Computed values

compound & system & method & remark & thermodynamic charge transition level ε(0/-1) referenced to the Si$_{0.25}$Ge$_{0.75}$ valence band maximum [eV] \\
\hline
Si vacancy near the SiO$_2$/relaxed Si$_{0.25}$Ge$_{0.75}$(001) interface & 1.0 Å into the Si0.25Ge0.75 from interface 1, at a site bonded to 1 Ge + 1 O + 2 Si & HISS & one site in one model; a nearby site is lower; a lower state of another sort isn't counted; includes a wider rearrangement of the stack; its rebonding leaves an atom further out short of a bond; the same calculation in HSE06 missed its lab check & 0.21 \\